- ordered Ge2.5Si0.5N4 in Pm, (001) biaxial strain, ε = -1.2%: PET-OMat-S (machine-learned potential) energy difference ΔE with respect to the unstrained lattice 4.035 meV/atom, average in-plane stress (tensile positive) -4.406 GPa
- Rh5PtB6 in R32, (0001) plane strained biaxially by +1%, remaining dimensions unchanged: MACE-MPA-0 (machine-learned potential) energy difference ΔE with respect to the unstrained lattice 4.479 meV/atom, average in-plane stress (tensile positive) 6.707 GPa
- BaSrTi2O6 in P4/mmm, +1% axial strain in the [001] direction: DFT (PBE) energy difference ΔE with respect to the unstrained lattice 0.932 meV/atom, uniaxial tensile stress (negative in compression) 2.324 GPa
- Hf3CoRu2B3 in Amm2, (100) plane strained biaxially by +2%, remaining dimensions unchanged: MACE-MPA-0 (machine-learned potential) energy difference ΔE with respect to the unstrained lattice 15.58 meV/atom, average in-plane stress (tensile positive) 9.333 GPa
- HfSi2O6 in C2, (001) biaxial strain, ε = +1.6%: PET-OMAD-S (machine-learned potential) energy difference ΔE with respect to the unstrained lattice 1.512 meV/atom, average in-plane stress (tensile positive) 1.002 GPa
- FeNbO4 in Cmmm, -2% biaxial strain in the (001) plane: CHGNet 0.3.0 (machine-learned potential) (remark: not the ground state) energy difference ΔE with respect to the unstrained lattice 8.039 meV/atom, average in-plane stress (tensile positive) -5.647 GPa
- HfTiO4 in I-4m2, +2% uniaxial strain along [001]: DFT (PBEsol) energy difference ΔE with respect to the unstrained lattice 1.817 meV/atom, uniaxial tensile stress (negative in compression) 2.483 GPa
- diamond (C), (001) biaxial strain, ε = -1%: MACE-MPA-0 (machine-learned potential) energy difference ΔE with respect to the unstrained lattice 3.033 meV/atom, average in-plane stress (tensile positive) -8.682 GPa
- SiO2 in Ima2, (001) biaxial strain, ε = +1%: CHGNet 0.3.0 (machine-learned potential) energy difference ΔE with respect to the unstrained lattice 1.297 meV/atom, average in-plane stress (tensile positive) 1.080 GPa
- Sn4CuAu3 in P-3m1, (0001) plane strained biaxially by +2%, remaining dimensions unchanged: PW91 (remark: doubtful: it includes the strain energy of another functional's geometry) energy difference ΔE with respect to the unstrained lattice 7.632 meV/atom
- Hf4AlN3 in P6_3/mmc, (0001) plane strained biaxially by +1%, remaining dimensions unchanged: PET-OMAD-S (machine-learned potential) energy difference ΔE with respect to the unstrained lattice 3.602 meV/atom, average in-plane stress (tensile positive) 4.215 GPa
- trigonal Se, (0001) plane strained biaxially by +1.6%, remaining dimensions unchanged: PET-MAD-S 1.6+D3(BJ) (machine-learned potential) (remark: doubtful: it relaxed to a cell whose proportions differ from the given one's by over 8%) energy difference ΔE with respect to the unstrained lattice 0.888 meV/atom, average in-plane stress (tensile positive) 0.280 GPa
- WSnO4 in Pnna, (100) biaxial strain, ε = +1%: DFT (PBEsol) energy difference ΔE with respect to the unstrained lattice 1.209 meV/atom, average in-plane stress (tensile positive) 1.730 GPa
- Ru4Pt2NiAl7 in P4mm, +2.4% uniaxial strain along [110], other dimensions held: MACE-MPA-0 (machine-learned potential) energy difference ΔE with respect to the unstrained lattice 7.517 meV/atom, uniaxial tensile stress (negative in compression) 7.127 GPa
- KLaHfSnO6 in P4mm, (001) plane strained biaxially by +3.6%, remaining dimensions unchanged: DFT (PBEsol) energy difference ΔE with respect to the unstrained lattice 37.04 meV/atom, average in-plane stress (tensile positive) 11.52 GPa
- cubic Ba2BiTaO6 in Fm-3m, +1.6% biaxial strain in the (001) plane: PET-OMAD-S (machine-learned potential) energy difference ΔE with respect to the unstrained lattice 7.094 meV/atom, average in-plane stress (tensile positive) 4.336 GPa
- ε-Bi2O3 in Pccn, +1% biaxial strain in the (100) plane, other dimensions held: PBE+D3 energy difference ΔE with respect to the unstrained lattice 1.076 meV/atom, average in-plane stress (tensile positive) 0.908 GPa
- MgCr2O4 in I4_1/amd, (001) biaxial strain, ε = +3%: PET-OMat-S (machine-learned potential) (remark: doubtful) energy difference ΔE with respect to the unstrained lattice 13.04 meV/atom, average in-plane stress (tensile positive) 6.032 GPa
- RuCuAl4 in Cmmm, (100) biaxial strain, ε = -0.5%: SevenNet-l3i5 (machine-learned potential) energy difference ΔE with respect to the unstrained lattice 0.454 meV/atom, average in-plane stress (tensile positive) -1.052 GPa
- AlGa5Se6, 2D sheet, isotropic in-plane strain of -0.75%: DFT (PBE) energy difference ΔE with respect to the unstrained lattice 1.223 meV/atom, mean in-plane stress (σxx + σyy)/2 (negative in compression) -0.681 N/m
- PbIn2O4 in Ama2, sheared by +1.5% between the [001] and [010] axes: PET-MAD-S 1.6 (machine-learned potential) energy difference ΔE with respect to the unstrained lattice 0.117 meV/atom, τ 0.156 GPa
- HfPtS2Se2 in Pm, +1.5% shear strain between [010] and [100]: PBE+D3(BJ) energy difference ΔE with respect to the unstrained lattice 0.224 meV/atom, τ 0.223 GPa
- CsHgBr3 in Pm-3m, -1% uniaxial strain along [111]: DFT (r2SCAN) energy difference ΔE with respect to the unstrained lattice 0.291 meV/atom, uniaxial tensile stress (negative in compression) -0.250 GPa
- Ce2ZrO6 in P-3m1, (0001) plane strained biaxially by +1.6%, remaining dimensions unchanged: CHGNet 0.3.0+D3(BJ) (machine-learned potential) energy difference ΔE with respect to the unstrained lattice 8.767 meV/atom, average in-plane stress (tensile positive) 6.702 GPa
- 4H-SiC, (0001) biaxial strain, ε = +1%: Tersoff (force field) energy difference ΔE with respect to the unstrained lattice 3.753 meV/atom, average in-plane stress (tensile positive) 5.848 GPa
- In2AlN3 in Cmc2_1, -3% axial strain in the [010] direction: RPBE energy difference ΔE with respect to the unstrained lattice 7.222 meV/atom, uniaxial tensile stress (negative in compression) -5.242 GPa
- Mg3SSe2 in P3m1, -1% axial strain in the [11-20] direction: DFT (PBE) energy difference ΔE with respect to the unstrained lattice 0.412 meV/atom, uniaxial tensile stress (negative in compression) -0.504 GPa
- WSSe in Pm, -3.6% biaxial strain in the (001) plane: PBE+D3(BJ) energy difference ΔE with respect to the unstrained lattice 43.22 meV/atom, average in-plane stress (tensile positive) -10.98 GPa
- Sr2ZrRuO6 in C2/m, +1% axial strain in the [100] direction: MACE-MPA-0 (machine-learned potential) energy difference ΔE with respect to the unstrained lattice 0.681 meV/atom, uniaxial tensile stress (negative in compression) 1.618 GPa
- PbSi7C8 in R3m, +1% biaxial strain in the (0001) plane, other dimensions held: PET-OMat-S (machine-learned potential) energy difference ΔE with respect to the unstrained lattice 3.267 meV/atom, average in-plane stress (tensile positive) 4.533 GPa
- Cd3Zn3STe5 in Cm, (001) biaxial strain, ε = -1%: Stillinger-Weber (force field) energy difference ΔE with respect to the unstrained lattice 1.707 meV/atom, average in-plane stress (tensile positive) -0.938 GPa
- Bi3SbTe6 in R3m, (0001) biaxial strain, ε = -2%: GFN1-xTB (tight binding) energy difference ΔE with respect to the unstrained lattice 4.488 meV/atom, average in-plane stress (tensile positive) -1.207 GPa